We ran r²SCAN on a neutral zirconium-site vacancy (V_Zr) in Zr₂Hf₂C₃N in R-3m (32-atom cell) and found that its mean outward relaxation of the nearest neighbours around the defect is 0.088 Å and its largest displacement magnitude among host-lattice atoms is 0.094 Å.
When a neutral Ni vacancy in L12 Pt3Ni in Pm-3m (32-atom cell) is calculated with GGA-PBE, the mean outward relaxation of the nearest neighbours around the defect is -0.022 Å and the largest displacement magnitude among host-lattice atoms is 0.022 Å.
We ran GGA-PBE on a neutral gallium-on-antimony antisite (Ga_Sb) (site 3 of 5) in ordered In₀.₂Ga₀.₈Sb in Cm (30-atom cell) and found that its mean outward relaxation of the nearest neighbours around the defect is -0.164 Å and its largest displacement magnitude among host-lattice atoms is 0.186 Å.
We ran GGA-PBEsol on a neutral gallium-site vacancy (V_Ga) (site 2 of 2) in AlGa₂InO₆ in R3 (40-atom cell) and found that its mean outward relaxation of the nearest neighbours around the defect is 0.176 Å and its largest displacement magnitude among host-lattice atoms is 0.250 Å.
We ran GGA-PBEsol on a neutral scandium-site vacancy (V_Sc) in Al₂InScO₆ in R3 (40-atom cell) and found that its mean outward relaxation of the nearest neighbours around the defect is 0.195 Å and its largest displacement magnitude among host-lattice atoms is 0.237 Å.
We ran GGA-PBEsol on a neutral iridium-site vacancy (V_Ir) in C15 Ir₂Sc (24-atom cell) and found that its mean outward relaxation of the nearest neighbours around the defect is -0.030 Å and its largest displacement magnitude among host-lattice atoms is 0.033 Å.
We ran PBE+D3(BJ) on a neutral selenium-site vacancy (V_Se) (next to 3 W) in WMoS₃Se in P3m1 (36-atom cell) and found that its mean outward relaxation of the nearest neighbours around the defect is -0.060 Å and its largest displacement magnitude among host-lattice atoms is 0.069 Å.
We ran r²SCAN on a neutral Mo vacancy in MoAl5 in R-3c (48-atom cell) and found that its mean outward relaxation of the nearest neighbours around the defect is -0.001 Å and its largest displacement magnitude among host-lattice atoms is 0.081 Å.
We ran r²SCAN on a neutral P vacancy (site 3 of 3) in TaNb3P4 in C2 (32-atom cell) and found that its mean outward relaxation of the nearest neighbours around the defect is 0.023 Å and its largest displacement magnitude among host-lattice atoms is 0.048 Å.
We ran r²SCAN on a neutral arsenic-on-gallium antisite (As_Ga) in Al₂GaAs₃ in P3m1 (24-atom cell) and found that its mean outward relaxation of the nearest neighbours around the defect is 0.133 Å and its largest displacement magnitude among host-lattice atoms is 0.185 Å.
We ran GGA-PBEsol on a neutral phosphorus-on-indium antisite (P_In) (next to 1 As and 3 P) in ordered InP₀.₅As₀.₅ in P3m1 (36-atom cell) and found that its mean outward relaxation of the nearest neighbours around the defect is -0.141 Å and its largest displacement magnitude among host-lattice atoms is 0.223 Å.
When a neutral gallium-on-scandium antisite (Ga_Sc) in Ga₃ScC₃ in P6₃/mmc (56-atom cell) is calculated with GGA-PBE, the mean outward relaxation of the nearest neighbours around the defect is -0.012 Å and the largest displacement magnitude among host-lattice atoms is 0.030 Å.